First-principles data

LiGaS$_2$ (I-42d, tetragonal) (on the lattice of LiAlS2) was studied in r2SCAN0, where its calculated lowest direct band-gap energy E$_{dir}$ equals 5.273 eV. In experiments on unstrained LiGaS2 (Pna21), the band gap is 4.15 eV.

InGa$_5$As$_6$ (Pmm2, orthorhombic) was studied in B3PW91, where its calculated bandgap equals 1.26 eV.